Calculated properties

SnTaTi₂ [No. 63]; r2SCAN with the coupling to phonons; electronic specific heat coefficient γ calculated with r2SCAN: 12.44 mJ/(mol K²)